Calculated properties

Within r²SCAN shifted to the HSE06 gap, AuGe(PO<sub>4</sub>)<sub>2</sub> (C2/m) is found to have a refractive index n at 4° from [100] (λ = 589 nm) of 1.93, a refractive index n along [010] at λ = 589 nm of 2.19 and a refractive index (589 nm, nearly ⊥ ab plane) of 2.32. Within r²SCAN, intermetallic MnFe<sub>4</sub> (Fmmm) is found to have a ρ × λ (worst axis) of 73.9 ×10⁻¹⁶ Ω m². WSb<sub>2</sub>O<sub>6</sub> (P2<sub>1</sub>) was studied in r²SCAN, where its ratio of bulk to shear moduli (K/G) equals 1.51, its longitudinal sound velocity equals 3.90 km s⁻¹, its transverse wave speed c<sub>T</sub> equals 2.31 km s⁻¹, its average speed of sound equals 2.56 km s⁻¹, its Debye temp. equals 314 K and its amorphous limit of the lattice thermal conductivity equals 0.81 W m-1 K-1. intermetallic NiRuAl<sub>2</sub> (P4/mmm) was studied in r²SCAN, where its elastic stiffness constant C<sub>11</sub> equals 316 GPa, its elastic stiffness constant C<sub>12</sub> equals 133 GPa, its elastic stiffness constant C<sub>13</sub> equals 124 GPa, its elastic stiffness constant C<sub>33</sub> equals 351 GPa, its elastic stiffness constant C<sub>44</sub> equals 119 GPa and its elastic stiffness constant C<sub>66</sub> equals 139 GPa.